When Co_5 adsorbed on Cl-covered α-cristobalite SiO2(101) (4.9 Cl/nm²) is calculated with r2SCAN+rVV10 (remark: this method missed its lab check; reactions weren't searched for, so a lower one may exist), the energy difference E(surface bonds broken) − E(lowest intact form) is -4.49 eV.
We ran r2SCAN+rVV10 on W_5/IrO2(110) (clean surface) (remark: the thin slab distorts; this method missed its lab check; reactions weren't searched for, so a lower one may exist) and found that its energy difference E(surface bonds broken) − E(lowest intact form) is -3.80 eV.
We ran r2SCAN+rVV10 on a 3-atom Nb cluster on bare wurtzite ZnO(10-10) (remark: this method missed its lab check; reactions weren't searched for, so a lower one may exist) and found that its energy difference E(surface bonds broken) − E(lowest intact form) is -2.55 eV.